When BaN2 (space group C2/c, No. 15) is calculated with r²SCAN, the wavenumber of the lowest-lying optical phonon at the Brillouin zone centre (negative if imaginary) is 88.23 cm⁻¹.
When TiPd2O6 (space group P-31m, No. 162) is calculated with r²SCAN, the V/N is 10.3 Å3/atom.